DFT results

Sc2GaAlO6 (Cm) by DFT (PBEsol) -> volume 11.0 Å^3/atom
CdCl2-type NiCl2, -2% biaxial strain in the (0001) plane by PBE+D3(BJ) -> magnetic moment 0.67 μ_B/atom